Calculations on Ba3Al3As5 [R-3c] with r2SCAN+rVV10 yield a VB1–VB2 splitting of 0.00 eV.